First-principles data

At the DFT (PBE) level, SnGe₂SiO₈ (space group No. 35) (biaxially strained by -2% in the (001) plane) shows a unit-cell edge length a of 6.184 Å, a lattice parameter b of 6.306 Å, a c lattice constant of 5.979 Å, a crystallographic density D_x of 5.984 g/cm³, an average nearest-neighbor distance of 1.850 Å and a smallest first-neighbour distance of oxygen of 1.787 Å.
According to EAM (force field), MgPd₆Au (space group No. 123) has a bulk modulus B of 151 GPa.
According to PET-OMAD-S (machine-learned potential), SnSi3C2Ge2 (space group Pm) (remark: without LO-TO splitting) has a highest-frequency Γ mode without LO–TO splitting of 865 1/cm.
According to r2SCAN meta-GGA, TiP (space group No. 225) (relaxed from the rocksalt structure) (remark: doubtful: it includes the strain energy of another functional's geometry) has an E_form of -1.2 eV/atom. As measured, TiP (hexagonal, P63/mmc) has a formation enthalpy of -283 kJ/mol, or -1.47 eV/atom (298 K).
According to r²SCAN+D3(BJ), rock-salt AlSb (space group Fm-3m) has a density of states N(E) averaged over approximately E_F ± 0.2 eV of 0.526 states/eV per atom and a Fermi velocity averaged over the Fermi surface of 8.847 10⁵ m/s.
At the DFT (PBE) level, PdMn (space group No. 123) (remark: doubtful: the run may have ended in a false, metastable or unconverged electronic or spin state) shows a density of states N(E) averaged over approximately E_F ± 0.4 eV of 0.462 states/eV per atom and a maximum local spin moment of 4.212 μB. In the lab, PdMn (CuAuI type, P4/mmm) shows an ordered moment of 4.4 μB (for Mn, 298 K, neutron diffraction).
According to SCAN, a freestanding sheet of NbOBrI (biaxial in-plane strain ε = +1.5%) has a theoretical minimum direct band gap of 1.346 eV.
According to HSE03, cubic Ag2O (space group Pn-3m) (-0.8% uniaxial strain along [110]) has a theoretical bandgap energy of 0.9 eV. Measurements on unstrained Ag2O (Pn-3m) find a band gap of 1.2 eV (300 K).
According to DFT (PBE), Y₂Sc₂Al₃N₇ (space group No. 166) (biaxially strained by +3.6% in the (0001) plane) has an atomic volume of 12 Å³ per atom.
According to DFT (PBEsol), TiV₃O₈ (space group No. 10) (biaxially strained by -0.5% in the (001) plane) has an atomic volume of 10 Å³ per atom.
According to DFT (PBE), AgInSTe (space group No. 9) (67% unlike-species pairs, P1 ordering) has a theoretical bandgap energy of 0.2 eV.
At the DFT (PBE) level, Hf₃ZrO₈ (space group No. 1) shows a conduction-band effective mass of 1.95 m_0.
At the DFT (PBE) level, CuAu-ordered InGaP₂ (space group No. 115) (biaxially strained by -1.5% in the (001) plane) shows a strain perpendicular to the (001) plane of 1.411 %.
According to PBE+U, Li₃MnB₂O₆ (space group No. 14) has a maximum local spin moment of 3.880 μB.
According to DFT (PBE), CsGaRe2O6 (space group P4/mmm) (remark: doubtful) has a magnetization M of 0.0 Bohr magnetons per atom.
According to optB86b-vdW, TlInV₂O₆ (space group No. 146) has a theoretical bandgap energy of 2.1 eV.